DFT results

| compound | symmetry | system | theory | highest kinetic energy reached by any atom except the primary knock-on atom after a recoil of 11.9 eV [eV] | highest kinetic energy reached by any atom except the primary knock-on atom after a recoil of 17.2 eV [eV] | highest kinetic energy reached by any atom except the primary knock-on atom after a recoil of 24.8 eV [eV] | highest kinetic energy reached by any atom except the primary knock-on atom after a recoil of 29.7 eV [eV] | highest kinetic energy reached by any atom except the primary knock-on atom after a recoil of 32.6 eV [eV] | highest kinetic energy reached by any atom except the primary knock-on atom after a recoil of 35.7 eV [eV] |
|---|---|---|---|---|---|---|---|---|---|
| BN | F-43m, #216 | B PKA, primary knock-on atom with 4 bonds to N, directed along [-1 -0.72 0.65], 11° from head-on with a bonded neighbor, aimed 0.3 Å wide of the N atom 1.5 Å ahead, 184-atom system at 0 K | r²SCAN molecular dynamics | 5.3 | 8.5 | 13.5 | 16.6 | 18.6 | 20.8 |